Simulation summary

1. TaPtIn (F-43m): DFT (PBEsol) (remark: doubtful) direction-averaged optical dielectric constant 21.60, static refractive index n(0) averaged over directions 4.647
2. NaNbS2 (P-6m2, No. 187): WC theoretical minimum direct energy gap 1.457 eV
3. Al3InP3Sb (Pmm2): DFT (PBEsol) (remark: doubtful) static dielectric constant ε0 12.3
4. La2OCl (R-3m): MACE-MPA-0 (machine-learned potential) GH 38.22 GPa, polycrystalline Young's modulus (Hill) 97.67 GPa, single-crystal elastic constant C11 122.5 GPa, single-crystal elastic constant C12 41.79 GPa, single-crystal elastic constant C13 54.58 GPa, single-crystal elastic constant C33 112.8 GPa
5. BeCdZn3Se5 (Imm2, No. 44): DFT (r2SCAN) mass per unit volume 5.219 g/cm3, mean nearest-neighbour distance 2.421 angstrom, lattice parameter a 3.971 angstrom, unit-cell edge length b 3.971 angstrom, length of lattice vector c 28.75 angstrom, mean distance between the beryllium site and the 4 closest atoms 2.309 angstrom
6. cuprite (Cu2O), +2% biaxial strain in the (110) plane: DFT (r2SCAN) mass per unit volume 6.190 g/cm3, mean nearest-neighbour distance 1.842 angstrom, shortest bond length from O to its first coordination sphere 1.840 angstrom, longest O bond length in the first coordination shell 1.845 angstrom, out-of-plane strain normal to (110) -3.592 % [experiment: unstrained Cu2O (cubic, Pn-3m): density = 6 g/cm³ (298 K)]
7. La4Sc4SeS (C2/m, No. 12): SevenNet-l3i5 (machine-learned potential) K0 44 GPa
8. Zn2Mg2SeTe3 (R3m, No. 160), -1% uniaxial strain along [11-20]: hybrid DFT (HSE06) average volume per atom 29.4 Å3/atom
9. RbKZnO2 (I4mm, No. 107): GW (G₀W₀@HSE06) theoretical minimum direct energy gap 4.564 eV
10. Cd4SeTe3 (Pm, No. 6): PET-OMat-S (machine-learned potential) average volume per atom 34.7 Å3/atom
11. TiNbAgAl5 (P4/mmm), on the lattice of TiNbCuAl5: DFT (r2SCAN) D(E) averaged from about 0.2 eV below to about 0.2 eV above EF 0.690 states/eV per atom
12. Ag2Al (Fm-3m, No. 225): DFT (r2SCAN) (remark: without LO-TO splitting) highest Γ-point phonon frequency 260 cm⁻¹
13. ScGaAl2N4 (Cmmm, No. 65), at 4 GPa: PET-OMat-S (machine-learned potential) lattice thermal conductivity at 300 K, averaged over x, y and z 12.75 W/(m K), average lattice thermal conductivity of the isotopically pure crystal at 300 K 12.82 W/(m K)
14. BaCaBiPO6 (R3, No. 146): DFT (r2SCAN) heat of formation -2.26 eV/atom
15. KHfF5 (Immm, No. 71): DFT (r2SCAN) mass per unit volume 3.704 g/cm3, lattice parameter a 4.144 angstrom, unit-cell edge length b 7.435 angstrom, length of lattice vector c 9.095 angstrom
16. InAsO4 (I-4, No. 82): DFT (PBEsol) (remark: without LO-TO splitting) highest Γ-point phonon frequency 842 cm⁻¹
17. SrAu4In (F-43m): DFT (r2SCAN) heat of formation -0.45 eV/atom
18. Zr2TaIr (P42/mmc, No. 131), on the lattice of Ti2TaIr: DFT (r2SCAN) electrical resistivity at 300 K 33.8 μΩ-cm
19. BaZnS2 (R-3m, No. 166): PET-OMat-S (machine-learned potential) (remark: without LO-TO splitting) highest Γ-point phonon frequency 456 cm⁻¹
20. Al4GeO8 (C2/m, No. 12), +1% uniaxial strain along [100]: DFT (r2SCAN) longest Al bond length in the first coordination shell 2.011 angstrom, mean transverse normal strain -0.247 %
21. Sr6In2GaSi3 (C2, No. 5): MACE-MPA-0 (machine-learned potential) heat of formation -0.43 eV/atom
22. AlBP2 (P3m1), +2% uniaxial strain along [11-20], other dimensions held: SCAN0 theoretical energy gap 1.99 eV
23. YPt2Au3 (Imm2, No. 44): r2SCAN+SOC D(E) averaged from about 0.2 eV below to about 0.2 eV above EF 0.263 states/eV per atom
24. VTaCSe2 (P3m1), -0.75% biaxial strain in the (11-20) plane: rVV10 (remark: without LO-TO splitting) highest Γ-point phonon frequency 569 cm⁻¹